{"formula": "ferroelectric orthorhombic (Pca2_1) ZrO2(111) sandwiched between short-circuited Si-terminated NiSi2(111) electrodes", "case": "thickness = 6 cation planes, misfit strain applied to the fluorite-type NiSi2 electrodes, abrupt interfaces and a single domain assumed, polarization w.r.t. nonpolar cubic fluorite", "xc": "r2SCAN+rVV10", "remark": "not checked against measurements; the electrode is strained by up to 5.6%", "bulk-normalized out-of-plane polarization at the film's midplane [%]": 117}
{"formula": "aqueous conversion of [Al(C2H4NO2)(OH)(H2O)3]⁺ (octahedral, singlet, ligand bound by 1 amine N and 1 carboxyl O) to [Al(C2H5NO2)(OH)2(H2O)3]⁺ (octahedral, singlet, ligand bound by 1 carboxyl O, protonated at amine N)", "case": "balanced by liquid water; ligand, in any protonation state: glycinate", "xc": "r2SCAN-D4/SMD//B3LYP-D4 with no outer waters", "remark": "not checked against measurements", "standard Gibbs free energy change at 25 °C [kJ mol⁻¹]": 14.8}
{"formula": "hexagonal lanthana", "case": "oxygen divacancy (V_O–V_O), charge -2, spin 1, on the O site with 6 La at a mean 2.73 Å and the O site with 4 La at a mean 2.39 Å, about Cs symmetry, nucleus: La with 6 O at 2.41 to 3.05 Å, with the most spin", "xc": "r2SCAN on HSE06 geometries", "Voronoi atomic spin population ρ [electrons]": 0.520}
{"formula": "Si (silicon)", "case": "substitutional gold complexed with substitutional sulfur (Au_Si–S_Si), charge -1, atom: Au with 3 Si at 2.34 Å and 1 S at 2.73 Å, part of the defect", "xc": "HSE06 ΔSCF on r2SCAN geometries", "remark": "such values missed their lab check, which had only other elements; the reference defect: the ground state's spin is unsure; one k-point can split like atoms by about 0.3 eV; the frozen core may make Au's shifts too large", "Au 4f BE shift referenced to the gold-on-silicon defect with charge -1 [eV]": -1.06}
{"formula": "strontium-doped Hf0.5Zr0.5O2, monoclinic P21/c polymorph, 6.25% cation-site substitution, 3.12% of O sites vacant as compensation", "case": "film constrained in plane to the (001) net of the polar phase, biaxially strained by -2%, own lowest-energy orientation, alloy modeled by one Hf15Zr15Sr2O62 SQS", "xc": "r2SCAN+rVV10", "remark": "not checked against measurements", "average clamped static dielectric constant": 18.0, "clamped out-of-plane static dielectric constant with the long axis normal to the film and the 2-fold axis in-plane": 15.8, "direction-averaged optical permittivity": 4.67, "smallest principal component of the clamped static dielectric tensor": 15.4, "middle eigenvalue of the static dielectric tensor at fixed strain": 18.8, "highest principal static k value at fixed strain": 19.9}
{"formula": "amorphous In-Ga oxide (In:Ga = 1:1)", "case": "metal with a share of the trapped electrons at an O vacancy holding one H (charge -1; with two electrons trapped on metals)", "xc": "r2SCAN ΔSCF", "remark": "not checked against measurements; a learned potential made the glass; without the cell's charged background, about 0.2 eV higher per unit of positive charge; some sites may ionize in a larger cell; most sites are probably less stable than at charge +1", "Ga 2p BE shift vs. the defect-free film's Ga mean (average of 4 Ga sites) [eV]": -0.42, "Ga 2p binding energy minus its mean value in the defect-free film (minimum over 4 Ga sites) [eV]": -0.47, "highest Ga 2p core-level shift among 4 Ga sites, relative to the mean Ga 2p binding energy of the defect-free film [eV]": -0.33, "In 3d BE shift vs. the defect-free film's In mean (average of 13 In sites) [eV]": -0.50, "In 3d binding energy minus its mean value in the defect-free film (minimum over 13 In sites) [eV]": -1.08, "highest In 3d core-level shift among 13 In sites, relative to the mean In 3d binding energy of the defect-free film [eV]": -0.15}
{"formula": "the gas-phase dissociative electron attachment e⁻ + CoF(CO) → CoF⁻ + CO", "xc": "r2SCAN-D4//ωB97X-D3(BJ)", "remark": "not checked against measurements", "thermodynamic energy threshold E_thr at 0 K [eV]": 0.94}
{"formula": "one Li atom on free-standing monolayer 1H-MoS2 with two neighbouring S vacancies in the upper face", "case": "where it lands from below", "xc": "r2SCAN+rVV10", "net Bader charge of Li [e]": 0.91, "Hirshfeld-partitioned spin magnetization on Li [Bohr magnetons]": 0.00, "spin moment of the whole cell (N↑ − N↓) [Bohr magnetons]": 1, "minimum Li–S separation [Å]": 2.37, "minimum Li–Mo separation [Å]": 3.03}
{"formula": "(0001)-oriented alpha-quartz SiO2 substrate with 9.7 geminal surface hydroxyls per nm²", "case": "ordered monolayer of the aminosilane C6H17NSi (O-H* + R-SiMe2(NMe2) → O-SiMe2R* + HNMe2, R = ethyl), 2-molecule cell, 3.25 molecules/nm²", "xc": "r2SCAN+rVV10 on rev-vdW-DF2 geometries", "remark": "not checked against measurements", "energy of reaction per attached molecule starting from the unfunctionalised substrate and the gas (negative if downhill) [eV]": -0.50}
{"formula": "ZnO (P63mc) with Sn on 6.25% of the Zn sites (2.6×10²¹ cm⁻³)", "case": "periodic array of neutral dopants, at the undoped r2SCAN lattice, no spin-orbit coupling", "xc": "TASK on r2SCAN geometries", "remark": "not checked against measurements", "calculated mean in-gap impurity-band position ⟨EIB⟩ − E_VBM [eV]": 1.30, "calculated lowest energy of the dopant-induced band in the gap, referenced to the top of the valence band [eV]": 0.61, "calculated highest energy of the in-gap dopant band relative to the VB edge [eV]": 1.53, "electron occupancy of the impurity band in the bandgap [%]": 100, "Sn-projected weight of the in-gap impurity band [%]": 26, "contribution of the atoms neighboring Sn to the in-gap impurity band [%]": 53}
{"formula": "fluorine substituting for oxygen in amorphous InGaZnO4", "case": "½F2 and ½O2 reservoirs, electron chemical potential at the CBM, O site with Ga/Zn/In bonds of 1.89/2.02/2.18 Å in the defect-free cell", "xc": "HISS", "remark": "a learned potential made the glass; not checked against measurements; one site in one model", "formation energy in charge state +1 [eV]": -0.64, "formation energy in charge state -1 [eV]": 1.38}
{"formula": "pristine Pt(111)", "case": "MoO2Cl2 adsorbed on a full inhibitor layer of 3-hexyne (bound by hexyne → C6H9* + ½ H2; 3.0 per nm²), 1.67 nm² surface unit cell", "xc": "r2SCAN+rVV10", "remark": "not checked against measurements", "non-dissociative adsorption energy (negative if bound) [eV]": -0.73}